At the DFT-r2SCAN level, the (010) surface plane of Mg3 N4 W1 (space group No. 31) shows an electron affinity (semilocal DFT) of 0.98 eV and a semilocal IP of 5.14 eV.
According to r2SCAN+rVV10, the (150) surface of Ba2MgP2 (space group Cmc21) has a surface energy per unit area of 0.8 J/m^2.